DFT results

| formula | symmetry | system | method | remark | ⁵⁵Mn Fermi contact parameter [MHz] | ⁵⁵Mn anisotropic hyperfine coupling b (A∥ = a + 2b) [MHz] |
|---|---|---|---|---|---|---|
| GaN | - | F_N–Mn_Ga complex, charge -1, spin 5/2, about C1 symmetry, nucleus: Mn with 3 N at 2.04 to 2.09 Å and 1 F at 2.09 Å, part of the defect and with the most spin | PBEsol on HSE06 geometries | transition-metal guests' couplings missed their lab check; the orbital term is left out, and may be large | -65.9 | -2.62 |
| tetragonal rutile O2Sn | - | Mn_Sn center, charge 0, spin 3/2, about D2h symmetry, nucleus: Mn with 6 O at 1.94 to 1.96 Å, part of the defect and with the most spin | HSE06 hybrid DFT | transition-metal guests' couplings missed their lab check; the orbital term is left out, and may be large | -127 | 5.03 |
| monoclinic O2Zr | P21/c | Mn_Zr center, charge +2, spin 1/2, about C1 symmetry, nucleus: Mn with 6 O at 1.84 to 2.00 Å, part of the defect and with the most spin | PBEsol on HSE06 geometries | transition-metal guests' couplings missed their lab check; the ground state is unsure; may be spin-contaminated; the orbital term is left out, and may be large | -300 | 32.7 |